Computed values

1. Hg2Cd2ZnTe5 (C2): r2SCAN density 6.52 g/cm³, energy above competing phases 6 meV/atom, cohesive energy 2.00 eV/atom